Computed values

V2Cr3Ge (space group P6_3/mmc) by r²SCAN -> volume 13 Å³/atom